First-principles data

| Crystal | Symmetry | Case | Functional | Result |
|---|---|---|---|---|
| Rb₂Na₂BaP₂ | No. 166 | - | r2SCAN | optical dielectric constant 6.50 |
| Th₂PON | No. 156 | temperature: 300 | Boltzmann equation in PET-MAD, on a structure that the potential relaxed and DFT didn't | off-diagonal share of the lattice thermal conductivity at room temperature in an MLIP-based BTE calculation 1 %; relative contribution of four-phonon processes to the scattering of heat-carrying modes at room temperature, from the Boltzmann transport equation with a machine-learned potential 5 %; Λ at κ_cum/κL = 0.5 (MLP-based phonon BTE, 300 K) 70.6 nm |
| TbCo2Si2 | I4/mmm | - | r2SCAN | E_f -0.76 eV per atom |
| SrCa2I6 | C2/m | - | DD-r2SCANH with spin-orbit coupling | theoretical bandgap 5.54 eV |